DFT results

MnZnSe2 [P-4m2]; PBEsol+DMFT (remark: not the ground state); maximum PM-phase persistent d-shell moment: 4.768 Bohr magnetons; maximum short-time (τ = 0) d-shell moment: 4.793 Bohr magnetons